r2SCAN predicts that Ba₃BiO (P6₃/mmc, #194) (remark: the magnetic order is undecided) has a magnetic moment of 0.15 μB/atom.
In experiments on MgO3Si (enstatite, Pbca), the formation enthalpy is -1548.9 kJ/mol (298 K). r2SCAN predicts that HT-clinoenstatite MgO₃Si has a formation energy of -3.06 eV/atom.
r²SCAN+rVV10 predicts that Ag₂CdSSe₃Sn (Pc, #7) has a formation energy of -0.40 eV/atom.
r2SCAN predicts that ordered Mg₀.₆Hg₀.₄Se (C2, #5) has a volume of 27.5 Å³/atom.
PBEsol predicts that CaPdSi (P2₁/c, #14) has a logarithmic mean energy of the phonons that couple of 14.7 meV, a London penetration depth without defects of 80 nm, a coherence length without defects of 615 nm and a product of λ and the phonons' mean square energy of 196 meV².
PBEsol predicts that GeIr₂Mg₂ (Immm, #71) has a magnetic moment of 0.00 μB/atom.
r2SCAN gives the (100) surface of Co19Si8B4 (C2) a surface energy of 2.55 J/m2.
r²SCAN+rVV10 predicts that the (001) surface of Ta₃Te₂ (I4/mmm, #139) has a surface energy of 0.25 J/m2.
r²SCAN+rVV10 predicts that Th6PtC4 (Cmcm) has a free path beyond which half of the heat is carried at 300 K by the Boltzmann equation in r2SCAN of 19.9 nm, a share of the heat-carrying phonons' scattering that is by four-phonon collisions at 300 K by the Boltzmann equation in r2SCAN of 6.6 % and a rise in the lattice thermal conductivity in r2SCAN with dispersion forces at 300 K with one isotope of each element of 0.07 %.
r²SCANh gives AlSbTeZn (R3m, #160) a theoretical band gap of 2.15 eV.
phonons at Γ and the response to a field (r²SCAN+rVV10) gives F₄SnZn (P1̄, #2) a static permittivity, as AMSET was given it of 25.3 and a polar phonon's effective energy of 39 meV.
r²SCAN+rVV10 predicts that ordered Sb₂Se₀.₇₅S₂.₂₅ (P1̄, #2) has a magnetic moment of 0.00 μB/atom.
r2SCAN gives the (001) surface of K4Fe2O5 (P21/c) (remark: may be polar) a surface energy of 0.75 J/m2.
r2SCAN predicts that the (301) surface of Cu₃O₁₂Ru₄ (Im3̄, #204) has a surface energy of 1.51 J/m2.
Boltzmann equation in r²SCAN+rVV10 gives ordered BeTe₀.₆Se₀.₄ (C2, #5) (temperature: 300) a mean lattice thermal conductivity at 300 K by the Boltzmann equation in r2SCAN of 36.83 W/(m K), a lattice thermal conductivity in its worst direction at 300 K by the Boltzmann equation in r2SCAN of 35.78 W/(m K), a ratio of the best direction's lattice thermal conductivity to the worst's at 300 K by the Boltzmann equation in r2SCAN of 1.07, a mean width of the phonons, as a share of their frequency, at 300 K by the Boltzmann equation in r2SCAN of 0.26 % and a share of the lattice thermal conductivity that is tunnelling between modes at 300 K by the Boltzmann equation in r2SCAN of 0.26 %.
r²SCAN+rVV10 predicts that LaS₆Y₃ (R3̄, #148) has a bulk modulus of 69 GPa.
PBEsol predicts that ilmenite-type O₃SnZn (temperature: 300) has a lattice thermal conductivity along c at 300 K by the Boltzmann equation in PBEsol of 5.35 W/(m K).
r²SCAN+rVV10 predicts that AgGaTe₄Zn₂ (Cm, #8) has a magnetic moment of 0.00 μB/atom.
r²SCAN0 gives Cs2HfF6 (P-3m1) a theoretical least direct gap of 10.88 eV, a density of 5.29 g/cm³ and an energy above competing phases of -37 meV/atom.
r2SCAN predicts that Sc3As2Se (Pmmn) (spin-orbit: if heavy) has a resistivity at 300 K of a square wire 8 nm wide in r2SCAN, with any correction for spin-orbit coupling of 35.9 μΩ cm.
r2SCAN gives Co2Ge3 (C2/c) a volume of 14.7 Å³/atom.
r2SCAN gives Ag₃Pm₅ (P4/mmm, #123) a density of 7.75 g/cm³, an energy above competing phases of 9 meV/atom and a states at Fermi level of 0.80 per eV per atom.
r²SCAN+rVV10 gives CdIn2GeAs4 (I-4) a volume of 26.5 Å³/atom.
r²SCAN+rVV10 gives Cu₂In₂S₆Si (Cc, #9) a bulk modulus of 51 GPa.
In experiments on CuI (F-43m), the density is 5.67 g/cm³ (marshite) and the cohesive energy is 2.66 eV per atom (heats of formation). r²SCAN+rVV10 gives γ-CuI (F-43m) a density of 5.91 g/cm³ and a cohesive energy of 2.96 eV/atom.
r²SCAN+rVV10 predicts that the (111) surface of ZnAs (Pbca) has an ionization potential of 4.59 eV.
BSE on r²SCAN gives CuN₃ (I4₁/amd, #141) a linear dichroism of the N K edge of 7.22 Mb and a depth of the N K edge's first peak under the conduction band by the Bethe-Salpeter equation of 1.8 eV.
r2SCAN predicts that GaMg₂O₆Sb (R3, #146) has a volume of 10.5 Å³/atom.
HSE06 with spin-orbit coupling gives SnGeSe2 (R3m) a separation of the Weyl points nearest the Fermi level by HSE06 of 0.00 Å⁻¹ and a log10 of the conduction electrons per cm³ at 300 K by HSE06 of 17.8.
r2SCAN predicts that the (10-1) surface of BaSr3Zr4O12 (Pm) has a surface energy of 1.21 J/m2.
r2SCAN predicts that Ca₂ClN (R3̄m, #166) has a formation energy of -1.83 eV/atom.
r2SCAN predicts that La3As2S (Immm) has a density of 5.83 g/cm³, an energy above competing phases of -4 meV/atom and a states at Fermi level of 0.30 per eV per atom.